DFT results

Q: What does RPBE on rescaled r²SCAN geometries give for P bound to the Si vacancy in VSi2 (P6_222) (P adjacent to 5 V and 9 Si) (remark: not checked against measurements)?
A: The interstitial P–vacancy binding energy without zero-point correction (positive = attractive) is 5.98 eV and the zero-point-corrected vacancy binding energy E_bind of interstitial P (ZPE from r2SCAN, positive when binding is favorable) is 6.01 eV.